crystal & symmetry & case & functional & result \\
\hline
ZnAgAu$_{2}$Sc$_{2}$Mg$_{2}$ & P$\bar{4}$m2, no. 115 & neutral antisite Ag on the Au sublattice (site 2 of 2), 32-atom supercell, referenced to the pure elements & DFT-r2SCAN & defect formation enthalpy ΔH$_{f}$ 1.12 eV \\
AlAg$_{7}$ & Fm$\bar{3}$m, no. 225 & neutral interstitial Al, 32-site supercell & DFT-HSE06 & density of states within about 0.4 eV of the Fermi energy 0.243 states/eV per atom \\
Ti2CrIr & Fm-3m & - & DFT-r2SCAN & calculated bandgap energy 0.00 eV \\
Au$_{2}$MgSrGe$_{2}$ & P$\bar{3}$m1, no. 164 & (11$\bar{2}$0) surface, film 4.4 angstroms in thickness & DFT-HSE06 & density of states within about 0.2 eV of the Fermi energy 0.276 states/eV per atom \\